When a surface Ru atom (bonded to 9 Ru, and to C and O of the adsorbate; 0.1 Å above the adsorbate-free surface's top heavy atom) beside intact adsorbed acetone on bare Ru(0001) (coverage 0.99 per nm²) is calculated with r²SCAN ΔSCF on r²SCAN+rVV10 geometries, the binding energy Eb of the ruthenium 3d5/2 level with respect to the Fermi energy after calibration to one experimental line is 279.87 eV, the ΔEB(Ru 3d5/2) relative to the substrate line is -0.13 eV, the ΔBE_initial(Ru 3d5/2) vs. substrate peak is -0.10 eV and the final-state contribution to the Ru 3d5/2 core-level shift relative to the substrate peak is -0.03 eV.